Computed values

DFT-r2SCAN run on ordered Cs2Cd0.5Zn0.5O2 (P2_12_12) finished: ΔH_f = -1.30 eV atom⁻¹
r2SCAN+rVV10 run on Mg4 O12 Pb3 Ti1 (P1) finished: ρ_calc = 6.93 g/cc, decomposition energy (negative if stable) = 26 meV atom⁻¹, cohesive energy = 4.97 eV atom⁻¹